Formula; Symmetry; System; Functional; Remark; Average electron effective mass [m_0]
ordered Sn0.2Si0.8C; R3m; +2% biaxial strain parallel to (10-10), zero out-of-plane strain; GFN1-xTB (tight binding); doubtful; 0.48
CaAl2HfO6; Imm2; +2.4% uniaxial strain along [100]; GLLB-SC; -; 1.23